Formula  Case  Theory  Remark  κ_L (300 K, boundary MFP 20 nm) [W/m·K]  κ_L (300 K, boundary MFP 100 nm) [W/m·K]  κ_L (300 K, boundary MFP 1000 nm) [W/m·K]
4H-SiC  vacant C lattice site, 4H polytype, hexagonal (h) C site, charge +2, no free-carrier scattering, 1e20 defects/cm³, averaged over directions  HSE06 (partly with r²SCAN force constants) + T-matrix and Boltzmann transport  the same calculation in r2SCAN missed its lab check on dopants that give free carriers; the defect's scattering is probably a little low; from a small supercell, whose images affect the defect strongly; a lower structure may have been missed; this charge state may not be the stable one  25.0  50.8  87.3